First-principles data

At the DFT (PBEsol) level, MgZn2Te3 in Cc shows a formation energy of -0.53 eV per atom. At the r2SCAN+SOC level, Ga3AlPSb3 in Pmm2 shows a formation energy of -0.29 eV per atom. At the r2SCAN meta-GGA level, Au8AgSn2 in C2/m (remark: doubtful: it includes the strain energy of another functional's geometry) shows a formation energy of 0.00 eV per atom. At the rVV10 level, rhombohedral antimony triselenide in R-3m shows a formation energy of -0.26 eV per atom. As measured, Sb2Se3 (Pnma) has a formation enthalpy of -30.5 kcal/mol (298 K, high-temperature calorimetry). According to DFT-LDA, NbRe2S4Se2 in P3m1 (remark: doubtful: it includes the strain energy of another functional's geometry) has a formation energy of -0.57 eV per atom. According to r2SCAN meta-GGA, Be2Ge2PSbAs2 in P1 (P1 order with 58% unlike pairs) has a formation energy of -0.15 eV per atom. According to r2SCAN-L, Al2BN2P in P3m1 has a formation energy of -0.80 eV per atom. At the RPA@PBEsol level, OsRhPtNi in Pmmm (remark: doubtful: it includes the strain energy of another functional's geometry) shows a formation energy of 0.17 eV per atom. At the HSE06 hybrid DFT level, Ta3V4 in I4/mmm shows a formation energy of 0.01 eV per atom. According to PET-OMat-S (machine-learned potential), Ta8Nb2Ni in C2/m has a formation energy of -0.02 eV per atom. At the MACE-MPA-0 (machine-learned potential) level, Sc2Te in P-3m1 (remark: doubtful: it includes the strain energy of another functional's geometry) shows a formation energy of -0.59 eV per atom. At the OFR2 level, In4GaAs3Sb2 in Imm2 (remark: doubtful: it includes the strain energy of another functional's geometry) shows a formation energy of -0.06 eV per atom. According to PET-OMat-S+D3(BJ) (machine-learned potential), Hg6TeS5 in P31m has a formation energy of -0.17 eV per atom. At the r2SCAN+D3(BJ) level, C2H3AuClN in P2_1/m shows a formation energy of -0.11 eV per atom. According to r2SCAN meta-GGA, LaPt4Si in Cmmm (remark: doubtful: it includes the strain energy of another functional's geometry) has a formation energy of -0.99 eV per atom. At the DFT (PBEsol) level, LiAgGa2Se4 in I-4 shows a formation energy of -0.65 eV per atom. At the DFT (PBEsol) level, Ti4MoGeSi2 in Cmmm shows a formation energy of -0.56 eV per atom. At the r2SCAN+D3(BJ) level, Hf3S4Te2 in C2/m shows a formation energy of -1.56 eV per atom. At the vdW-DF level, Nb2Pt2S6TeSe in Cm (remark: doubtful: it includes the strain energy of another functional's geometry) shows a formation energy of -0.61 eV per atom. According to SCAN+rVV10, MgCu2PbSe4 in I-4 (remark: doubtful: it includes the strain energy of another functional's geometry) has a formation energy of -0.49 eV per atom. At the DFT (PBEsol) level, SrPbIn2Al2Te8 in P422 shows a formation energy of -0.55 eV per atom. According to DFT (PBEsol), NaSc2BiO6 in R3 has a formation energy of -2.40 eV per atom. At the SOGGA level, Zr2TaSb in P4/mmm shows a formation energy of -0.41 eV per atom. At the HSE06 hybrid DFT level, Lu2NbVO8 in I-4m2 shows a formation energy of -3.18 eV per atom. At the r2SCAN meta-GGA level, Pd15AgSn4 in P4/mmm shows a formation energy of -0.40 eV per atom. According to DFT (PBEsol), Gd3ZrO in P-4m2 has a formation energy of -1.15 eV per atom. According to WC, Cs4CuHgAs2 in C2/m (remark: doubtful: it includes the strain energy of another functional's geometry) has a formation energy of -0.37 eV per atom. According to MS1, Sc4ZrO in C2/c (remark: doubtful: it includes the strain energy of another functional's geometry) has a formation energy of -1.01 eV per atom. At the DFT (PBEsol) level, CaIn2SiO6 in Cc shows a formation energy of -2.26 eV per atom. At the OFR2 level, Li2PbCrO4 in I-42m shows a formation energy of -1.80 eV per atom. According to AM05, Cr6InP in Pm-3 (remark: doubtful: it includes the strain energy of another functional's geometry) has a formation energy of 0.02 eV per atom. At the SevenNet-0 (machine-learned potential) level, LaY4ScO9 in Cm shows a formation energy of -3.48 eV per atom.